Simulation summary

Task: estimate the DFT-r2SCAN result for orthorhombic PtNiVNb [Pmmm, No. 47].
Answer: partial DOS of Nb 4d states at EF per eV and Nb atom 0.63, partial DOS of V 3d states at EF per eV and V atom 1.11, partial DOS of Ni 3d states at EF per eV and Ni atom 0.56 and partial DOS of Pt 5d states at EF per eV and Pt atom 0.28

Task: estimate the r2SCAN+rVV10 result for HgGaBr [P3m1].
Answer: partial DOS of Hg 5d states at EF per eV and Hg atom 0.00, partial DOS of Ga 4s states at EF per eV and Ga atom 0.006, partial DOS of Ga 4p states at EF per eV and Ga atom 0.015 and partial DOS of Br 4p states at EF per eV and Br atom 0.005

Task: estimate the DFT-r2SCAN result for VS [P-6m2].
Answer: partial DOS of V 3d states at EF per eV and V atom 1.29 and partial DOS of S 3p states at EF per eV and S atom 0.080

Q: What does DFT-r2SCAN give for Ti5As2S [Pbam]?
A: The partial DOS of Ti 3d states at EF per eV and Ti atom is 0.64, the partial DOS of As 4s states at EF per eV and As atom is 0.005, the partial DOS of As 4p states at EF per eV and As atom is 0.037 and the partial DOS of S 3p states at EF per eV and S atom is 0.063.

Q: What does DFT-r2SCAN give for orthorhombic AuAgSr2 [Amm2, No. 38]?
A: The partial DOS of Sr 4d states at EF per eV and Sr atom is 0.72, the partial DOS of Ag 4d states at EF per eV and Ag atom is 0.030 and the partial DOS of Au 5d states at EF per eV and Au atom is 0.043.

Q: What does DFT-r2SCAN give for tetragonal Pd3Mg2 [P4/mmm, No. 123]?
A: The partial DOS of Pd 4d states at EF per eV and Pd atom is 0.25.

Q: What does DFT-r2SCAN give for tetragonal Ni9Hf2As [P4/mmm, No. 123]?
A: The partial DOS of Hf 5d states at EF per eV and Hf atom is 0.093, the partial DOS of Ni 3d states at EF per eV and Ni atom is 0.31, the partial DOS of As 4s states at EF per eV and As atom is 0.017 and the partial DOS of As 4p states at EF per eV and As atom is 0.60.

Task: estimate the DFT-r2SCAN result for Nb2B3 [Cmcm].
Answer: partial DOS of Nb 4d states at EF per eV and Nb atom 0.54 and partial DOS of B 2p states at EF per eV and B atom 0.072

Q: What does DFT-r2SCAN give for cubic Fe4YAs12 [Im-3, No. 204]?
A: The partial DOS of Y 4d states at EF per eV and Y atom is 0.089, the partial DOS of Fe 3d states at EF per eV and Fe atom is 0.85, the partial DOS of As 4s states at EF per eV and As atom is 0.007 and the partial DOS of As 4p states at EF per eV and As atom is 0.11.

Task: estimate the DFT-r2SCAN result for orthorhombic Al8Ir2Cr [Immm, No. 71].
Answer: partial DOS of Cr 3d states at EF per eV and Cr atom 0.41, partial DOS of Ir 5d states at EF per eV and Ir atom 0.10 and partial DOS of Al 3p states at EF per eV and Al atom 0.066

Q: What does DFT-r2SCAN give for orthorhombic Al5Ru6Sc [Immm, No. 71]?
A: The partial DOS of Sc 3d states at EF per eV and Sc atom is 0.24, the partial DOS of Ru 4d states at EF per eV and Ru atom is 1.46 and the partial DOS of Al 3p states at EF per eV and Al atom is 0.19.

Q: What does DFT-r2SCAN give for hexagonal Cu3Ni2Ca [P6/mmm, No. 191]?
A: The partial DOS of Ca 3d states at EF per eV and Ca atom is 0.19, the partial DOS of Ni 3d states at EF per eV and Ni atom is 0.64 and the partial DOS of Cu 3d states at EF per eV and Cu atom is 0.11.

Task: estimate the r2SCAN+U result for triclinic SnCu2RbF8 [P-1, No. 2].
Answer: partial DOS of Cu 3d states at EF per eV and Cu atom 1.37, partial DOS of Sn 5s states at EF per eV and Sn atom 0.026, partial DOS of Sn 5p states at EF per eV and Sn atom 0.008 and partial DOS of F 2p states at EF per eV and F atom 0.060

Q: What does DFT-r2SCAN give for La3ZnGe [P-1]?
A: The partial DOS of La 5d states at EF per eV and La atom is 0.92, the partial DOS of La 4f states at EF per eV and La atom is 0.094, the partial DOS of Zn 3d states at EF per eV and Zn atom is 0.012, the partial DOS of Ge 4s states at EF per eV and Ge atom is 0.016 and the partial DOS of Ge 4p states at EF per eV and Ge atom is 0.24.

Q: What does DFT-r2SCAN give for Hf5Rh6Pd [Immm]?
A: The partial DOS of Hf 5d states at EF per eV and Hf atom is 0.45, the partial DOS of Rh 4d states at EF per eV and Rh atom is 0.31 and the partial DOS of Pd 4d states at EF per eV and Pd atom is 0.23.

Q: What does DFT-r2SCAN give for LaCuZn3 [P63/mmc]?
A: The partial DOS of La 5d states at EF per eV and La atom is 1.12, the partial DOS of La 4f states at EF per eV and La atom is 0.095, the partial DOS of Cu 3d states at EF per eV and Cu atom is 0.093 and the partial DOS of Zn 3d states at EF per eV and Zn atom is 0.009.

Q: What does DFT-r2SCAN give for rhombohedral BiSn2In4 [R-3m, No. 166]?
A: The partial DOS of In 5s states at EF per eV and In atom is 0.13, the partial DOS of In 5p states at EF per eV and In atom is 0.26, the partial DOS of Sn 5s states at EF per eV and Sn atom is 0.069, the partial DOS of Sn 5p states at EF per eV and Sn atom is 0.41, the partial DOS of Bi 6s states at EF per eV and Bi atom is 0.033 and the partial DOS of Bi 6p states at EF per eV and Bi atom is 0.50.

Task: estimate the DFT-r2SCAN result for rhombohedral ZnAgMgSr [R3m, No. 160].
Answer: partial DOS of Sr 4d states at EF per eV and Sr atom 0.66, partial DOS of Ag 4d states at EF per eV and Ag atom 0.031 and partial DOS of Zn 3d states at EF per eV and Zn atom 0.004

Task: estimate the DFT-r2SCAN result for tetragonal SnZn4Sr2Si3 [P-4m2, No. 115].
Answer: partial DOS of Sr 4d states at EF per eV and Sr atom 0.093, partial DOS of Zn 3d states at EF per eV and Zn atom 0.008, partial DOS of Sn 5s states at EF per eV and Sn atom 0.038, partial DOS of Sn 5p states at EF per eV and Sn atom 0.26 and partial DOS of Si 3p states at EF per eV and Si atom 0.24

Task: estimate the DFT-r2SCAN result for LaIrPdSn2 [P21/m].
Answer: partial DOS of La 5d states at EF per eV and La atom 0.74, partial DOS of La 4f states at EF per eV and La atom 0.087, partial DOS of Ir 5d states at EF per eV and Ir atom 0.49, partial DOS of Pd 4d states at EF per eV and Pd atom 0.24, partial DOS of Sn 5s states at EF per eV and Sn atom 0.045 and partial DOS of Sn 5p states at EF per eV and Sn atom 0.44

Q: What does DFT-r2SCAN give for Sc2Ni2Rh4C [I4/mmm]?
A: The partial DOS of Sc 3d states at EF per eV and Sc atom is 0.14, the partial DOS of Ni 3d states at EF per eV and Ni atom is 0.76, the partial DOS of Rh 4d states at EF per eV and Rh atom is 0.58 and the partial DOS of C 2p states at EF per eV and C atom is 0.11.

Task: estimate the r2SCAN+rVV10 result for orthorhombic Y4CTe3 [Cmmm, No. 65].
Answer: partial DOS of Y 4d states at EF per eV and Y atom 0.54, partial DOS of C 2p states at EF per eV and C atom 0.061, partial DOS of Te 5s states at EF per eV and Te atom 0.004 and partial DOS of Te 5p states at EF per eV and Te atom 0.076

Q: What does DFT-r2SCAN give for Ta3VIr4 [P2/m]?
A: The partial DOS of Ta 5d states at EF per eV and Ta atom is 0.64, the partial DOS of V 3d states at EF per eV and V atom is 1.11 and the partial DOS of Ir 5d states at EF per eV and Ir atom is 0.31.

Q: What does DFT-r2SCAN give for CoAs2 [Pnnm]?
A: The partial DOS of Co 3d states at EF per eV and Co atom is 0.48, the partial DOS of As 4s states at EF per eV and As atom is 0.015 and the partial DOS of As 4p states at EF per eV and As atom is 0.16.

Task: estimate the DFT-r2SCAN result for Ba4CaNb3O12 [Im-3m].
Answer: partial DOS of Ba 5d states at EF per eV and Ba atom 0.052, partial DOS of Ca 3d states at EF per eV and Ca atom 0.12, partial DOS of Nb 4d states at EF per eV and Nb atom 1.21 and partial DOS of O 2p states at EF per eV and O atom 0.071

Q: What does DFT-r2SCAN give for cubic InCd3 [Pm-3m, No. 221]?
A: The partial DOS of Cd 4d states at EF per eV and Cd atom is 0.007, the partial DOS of In 5s states at EF per eV and In atom is 0.066 and the partial DOS of In 5p states at EF per eV and In atom is 0.44.

Task: estimate the DFT-r2SCAN result for tetragonal Pd21Mn11 [P4/mmm, No. 123].
Answer: partial DOS of Mn 3d states at EF per eV and Mn atom 0.18 and partial DOS of Pd 4d states at EF per eV and Pd atom 0.38

Task: estimate the DFT-r2SCAN result for orthorhombic Co2TiZr2Sc [Ibam, No. 72].
Answer: partial DOS of Sc 3d states at EF per eV and Sc atom 0.57, partial DOS of Zr 4d states at EF per eV and Zr atom 0.96, partial DOS of Ti 3d states at EF per eV and Ti atom 0.76 and partial DOS of Co 3d states at EF per eV and Co atom 0.58

Task: estimate the DFT-r2SCAN result for Sc2Cr4Zn3C3 [C2/c].
Answer: partial DOS of Sc 3d states at EF per eV and Sc atom 0.36, partial DOS of Cr 3d states at EF per eV and Cr atom 0.64, partial DOS of Zn 3d states at EF per eV and Zn atom 0.008 and partial DOS of C 2p states at EF per eV and C atom 0.12

Q: What does DFT-r2SCAN give for MnPd6Sn [P4/mmm]?
A: The partial DOS of Mn 3d states at EF per eV and Mn atom is 0.19, the partial DOS of Pd 4d states at EF per eV and Pd atom is 0.62, the partial DOS of Sn 5s states at EF per eV and Sn atom is 0.12 and the partial DOS of Sn 5p states at EF per eV and Sn atom is 0.21.

Task: estimate the DFT-r2SCAN result for hexagonal Cu2Mg [P63/mmc, No. 194].
Answer: partial DOS of Cu 3d states at EF per eV and Cu atom 0.089

Q: What does DFT-r2SCAN give for rhombohedral Pt6Pd2NiCa3 [R-3m, No. 166]?
A: The partial DOS of Ca 3d states at EF per eV and Ca atom is 0.10, the partial DOS of Ni 3d states at EF per eV and Ni atom is 0.96, the partial DOS of Pd 4d states at EF per eV and Pd atom is 0.40 and the partial DOS of Pt 5d states at EF per eV and Pt atom is 0.52.